Computed values

r2SCAN+D3(BJ) gives HfZrSe2Te2 (P2/m) a density of electronic states g(E) within roughly 0.4 eV on either side of the Fermi level of 0.139 states/eV per atom.
DFT-r2SCAN predicts that neutral C<sub>i</sub> in H<sub>4</sub>TiZr (C2/m, no. 12) (24 atoms/cell) has a density of electronic states g(E) within roughly 0.4 eV on either side of the Fermi level of 0.352 states/eV per atom.
PBE+D3(BJ) predicts that Fe<sub>Mo</sub> in MoS<sub>4</sub>V (P-6m2, no. 187) (1 out of 4) has a density of electronic states g(E) within roughly 0.4 eV on either side of the Fermi level of 0.469 states/eV per atom, a spin polarization near the Fermi level of 6.20 %, a total spin magnetic moment of the cell of 3.784 μB and a maximum spin magnetic moment on a single atom of 1.158 μB.
DFT (LDA) predicts that fluorite-type LuH2 (Fm-3m) has a density of electronic states g(E) within roughly 0.4 eV on either side of the Fermi level of 0.199 states/eV per atom.
LAK predicts that FeLaSi (P4/nmm, no. 129) has a density of electronic states g(E) within roughly 0.4 eV on either side of the Fermi level of 0.790 states/eV per atom.
DFT-PBE predicts that neutral Ni<sub>As</sub> (site 3 of 4) in As<sub>4</sub>Co<sub>3</sub>Ni<sub>3</sub>P<sub>2</sub> (Cm, no. 8) (24 atoms/cell) has a density of electronic states g(E) within roughly 0.4 eV on either side of the Fermi level of 0.587 states/eV per atom.
DFT-PBE gives Pd<sub>Ni</sub> in HfNiSi<sub>2</sub> (Pmn2<sub>1</sub>, no. 31) (25% Pd-doped) a density of electronic states g(E) within roughly 0.4 eV on either side of the Fermi level of 0.310 states/eV per atom.
revPBE gives YCo3Ni2 (Cmmm) a density of electronic states g(E) within roughly 0.4 eV on either side of the Fermi level of 1.290 states/eV per atom, a spin polarization near the Fermi level of -63.24 % and a maximum spin magnetic moment on a single atom of 1.527 μB.
DFT-r2SCAN gives neutral V<sub>Sn</sub> in GeSn (Fmmm, no. 69) ((001)-oriented, in-plane biaxial strain of +3%, supercell size 36 atoms) a density of electronic states g(E) within roughly 0.4 eV on either side of the Fermi level of 0.439 states/eV per atom.
DFT-PBE predicts that Hf<sub>Zr</sub> (site 3 of 3) in CN<sub>4</sub>Zr<sub>5</sub> (R-3m, no. 166) (20% Hf-doped) has a density of electronic states g(E) within roughly 0.4 eV on either side of the Fermi level of 0.295 states/eV per atom.
DFT-PBE predicts that neutral V<sub>Ta</sub> in CTaW (P3m1, no. 156) (27 atoms/cell) has a density of electronic states g(E) within roughly 0.4 eV on either side of the Fermi level of 0.435 states/eV per atom.
DFT (LDA) gives C<sub>2</sub>Ge<sub>3</sub> (Cm, no. 8) a density of electronic states g(E) within roughly 0.4 eV on either side of the Fermi level of 0.106 states/eV per atom.
DFT-PBE gives neutral Zr<sub>Ti</sub> in HfN<sub>4</sub>TiZr<sub>2</sub> (Pmm2, no. 25) (32 atoms/cell) a density of electronic states g(E) within roughly 0.4 eV on either side of the Fermi level of 0.293 states/eV per atom.
DFT (LDA) predicts that Zn<sub>Au</sub> in AgAu (R-3m, no. 166) (6.25% Zn-doped) has a density of electronic states g(E) within roughly 0.4 eV on either side of the Fermi level of 0.286 states/eV per atom.
optB88-vdW predicts that MoSe<sub>4</sub>Ta (P-6m2, no. 187) has a density of electronic states g(E) within roughly 0.4 eV on either side of the Fermi level of 0.367 states/eV per atom.
DFT-PBE predicts that Cr2VO4 (Fd-3m) has a density of electronic states g(E) within roughly 0.4 eV on either side of the Fermi level of 0.445 states/eV per atom, a spin polarization near the Fermi level of 62.19 % and a maximum spin magnetic moment on a single atom of 3.041 μB.
SCAN predicts that Al<sub>5</sub>BO (C2, no. 5) has a density of electronic states g(E) within roughly 0.4 eV on either side of the Fermi level of 0.092 states/eV per atom.
DFT-PBEsol gives AuCdP<sub>3</sub> (C2/m, no. 12) a density of electronic states g(E) within roughly 0.4 eV on either side of the Fermi level of 0.245 states/eV per atom.
r2SCAN+D3(BJ)-ATM predicts that Sn<sub>Zr</sub> (site 1 of 2) in HfN<sub>6</sub>Nb<sub>2</sub>Zr<sub>3</sub> (P-6m2, no. 187) (16.7% Sn-doped) has a density of electronic states g(E) within roughly 0.4 eV on either side of the Fermi level of 0.315 states/eV per atom.
vdW-DF-C09 predicts that Pd<sub>Pt</sub> in NiPtSi (F-43m, no. 216) (1 out of 8) has a density of electronic states g(E) within roughly 0.4 eV on either side of the Fermi level of 0.444 states/eV per atom.
DFT (LDA) predicts that Se substituting for Te in B2CTe (R3m) (1 in 7) has a density of electronic states g(E) within roughly 0.4 eV on either side of the Fermi level of 0.198 states/eV per atom.
DFT-PBEsol gives Zr4GaAl3 (Pmmm) a density of electronic states g(E) within roughly 0.4 eV on either side of the Fermi level of 0.717 states/eV per atom.
DFT-r2SCAN gives Ag<sub>Rh</sub> in RhTi<sub>2</sub> (I4/mcm, no. 140) (12.5% Ag-doped) a density of electronic states g(E) within roughly 0.4 eV on either side of the Fermi level of 1.422 states/eV per atom.
DFT-PBEsol gives Rb2Ag8Te3Se3 (Pmm2) a density of electronic states g(E) within roughly 0.4 eV on either side of the Fermi level of 0.350 states/eV per atom.